Calculated properties

According to r²SCAN+rVV10, an isolated slab with 6 metal-atom layers built from bulk P21/c ZrO<sub>2</sub> in the (100) orientation (with 1 × (O replaced by 2 F) on each face per 28 Å² cell) (remark: not checked against measurements) has a mean F–cation distance for F atoms bonded to 1 cation at the surface of 1.91 Å, a mean net atomic charge from Bader analysis for surface fluorine bound to 1 cation of -0.68 e, a mean d(M–F_2c) at the surface of 2.11 Å, a mean net Bader charge of surface F coordinated to 2 metal atoms of -0.75 e, a mean d(M–O_2c) at the surface of 1.96 Å and a mean net Bader charge of surface O coordinated to 2 metal atoms of -1.19 e.
According to r²SCAN+rVV10, a freestanding (110) film of cubic-phase CeO<sub>2</sub> (fluorite, space group Fm-3m) with a thickness of 8 cation layers (with 4 HF taken up on each face per 42 Å² cell) (remark: not checked against measurements) has a mean F–cation distance for F atoms bonded to 1 cation at the surface of 2.13 Å, a mean net atomic charge from Bader analysis for surface fluorine bound to 1 cation of -0.70 e, a mean d(M–F_3c) at the surface of 2.42 Å, a mean net Bader charge of surface F coordinated to 3 metal atoms of -0.76 e, a mean d(M–O_3c) at the surface of 2.24 Å and a mean net Bader charge of surface O coordinated to 3 metal atoms of -1.12 e.
According to r²SCAN+rVV10, a free-standing (111) film of 5 cation layers cut from monoclinic (P21/c) Hf0.5Zr0.5O2 (Hf and Zr in alternate planes, with 4 HF taken up on each face per 49 Å² cell) (remark: not checked against measurements; sensitive to the arrangement of H) has a mean bond length of F bound to 1 cation (at the face with the higher vacuum level) of 1.98 Å, a mean Bader charge of F bound to 1 cation (at the face with the higher vacuum level) of -0.74 e, a mean cation–F bond length for 2-coordinate F on the higher-vacuum-level side of 2.09 Å, a mean atoms-in-molecules (AIM) charge per F atom bonded to 2 cations at the face whose vacuum level lies higher of -0.76 e, a mean cation–O bond length for 3-coordinate O on the higher-vacuum-level side of 2.08 Å and a mean atoms-in-molecules (AIM) charge per O atom bonded to 3 cations at the face whose vacuum level lies higher of -1.30 e.
According to r²SCAN+rVV10, an isolated slab with 8 metal-atom layers built from bulk P21/c HfO<sub>2</sub> in the (011) orientation (with 3 × (O replaced by 2 F) on each face per 37 Å² cell) (remark: not checked against measurements) has a mean F–cation distance for F atoms bonded to 1 cation at the surface of 1.87 Å, a mean net atomic charge from Bader analysis for surface fluorine bound to 1 cation of -0.64 e, a mean d(M–F_2c) at the surface of 2.11 Å, a mean net Bader charge of surface F coordinated to 2 metal atoms of -0.73 e, a mean d(M–F_3c) at the surface of 2.20 Å and a mean net Bader charge of surface F coordinated to 3 metal atoms of -0.77 e.
According to r²SCAN+rVV10, a free-standing wurtzite (P6_3mc) ZnO(10-10) slab with 6 cation layers (2×1 cell, with 2 HF taken up on each face per 34 Å² cell) (remark: not checked against measurements) has a mean F–cation distance for F atoms bonded to 1 cation at the surface of 1.87 Å, a mean net atomic charge from Bader analysis for surface fluorine bound to 1 cation of -0.74 e, a mean d(M–O_4c) at the surface of 1.98 Å, a mean net Bader charge of surface O coordinated to 4 metal atoms of -1.27 e, an average bond length of surface OH bridging 3 metal atoms of 2.00 Å and an average Bader charge per surface OH group with 3 cation neighbors of -0.61 e.
According to r²SCAN+rVV10, a freestanding anatase (I41/amd) TiO<sub>2</sub> (101) slab with 4 cation layers (2×1 cell, with 2 HF taken up on each face per 39 Å² cell) (remark: not checked against measurements) has a mean F–cation distance for F atoms bonded to 1 cation at the surface of 1.79 Å, a mean net atomic charge from Bader analysis for surface fluorine bound to 1 cation of -0.64 e, a mean d(M–O_3c) at the surface of 1.95 Å, a mean net Bader charge of surface O coordinated to 3 metal atoms of -1.18 e, an average bond length of surface OH bridging 2 metal atoms of 2.00 Å and an average Bader charge per surface OH group with 2 cation neighbors of -0.60 e.
According to r²SCAN+rVV10, a free-standing wurtzite (P6_3mc) GaN(11-20) slab with 10 cation layers (with 1 HF taken up on each face per 29 Å² cell) (remark: not checked against measurements) has a mean F–cation distance for F atoms bonded to 1 cation at the surface of 1.80 Å, a mean net atomic charge from Bader analysis for surface fluorine bound to 1 cation of -0.76 e, a mean d(M–N_3c) at the surface of 1.86 Å, a mean net Bader charge of surface N coordinated to 3 metal atoms of -1.53 e, an average bond length of surface NH bridging 3 metal atoms of 1.95 Å and an average Bader charge per surface NH group with 3 cation neighbors of -1.03 e.
At the r²SCAN+rVV10 level, a freestanding corundum-type Ga<sub>2</sub>O<sub>3</sub> (α phase, R-3c) nanosheet with (01-12) faces and a thickness of 8 cation layers (indexed on a 5.0 × 5.0 × 13.4 Å cell, with 1 HF taken up on each face per 27 Å² cell) (remark: not checked against measurements) shows a mean F–cation distance for F atoms bonded to 1 cation at the surface of 1.82 Å, a mean net atomic charge from Bader analysis for surface fluorine bound to 1 cation of -0.76 e, a mean d(M–O_3c) at the surface of 1.93 Å, a mean net Bader charge of surface O coordinated to 3 metal atoms of -1.27 e, a mean d(M–O_4c) at the surface of 2.01 Å and a mean net Bader charge of surface O coordinated to 4 metal atoms of -1.30 e.
At the r²SCAN+rVV10 level, a freestanding corundum-type Al<sub>2</sub>O<sub>3</sub> (α phase, R-3c) nanosheet with (10-10) faces and a thickness of 12 cation layers (indexed on a 4.8 × 4.8 × 13.0 Å cell, with 2 × (O replaced by 2 F) on each face per 62 Å² cell) (remark: not checked against measurements) shows a mean bond length of F bound to 1 cation (at the face with the higher vacuum level) of 1.69 Å, a mean Bader charge of F bound to 1 cation (at the face with the higher vacuum level) of -0.86 e, a mean cation–F bond length for 2-coordinate F on the higher-vacuum-level side of 1.84 Å, a mean atoms-in-molecules (AIM) charge per F atom bonded to 2 cations at the face whose vacuum level lies higher of -0.88 e, a mean cation–O bond length for 2-coordinate O on the higher-vacuum-level side of 1.73 Å and a mean atoms-in-molecules (AIM) charge per O atom bonded to 2 cations at the face whose vacuum level lies higher of -1.62 e.
According to r²SCAN+rVV10, a free-standing wurtzite (P6_3mc) AlN(11-20) slab with 10 cation layers (with 1 HF taken up on each face per 27 Å² cell) (remark: not checked against measurements) has a mean F–cation distance for F atoms bonded to 1 cation at the surface of 1.68 Å, a mean net atomic charge from Bader analysis for surface fluorine bound to 1 cation of -0.87 e, a mean d(M–N_3c) at the surface of 1.80 Å, a mean net Bader charge of surface N coordinated to 3 metal atoms of -2.31 e, an average bond length of surface NH bridging 3 metal atoms of 1.89 Å and an average Bader charge per surface NH group with 3 cation neighbors of -1.61 e.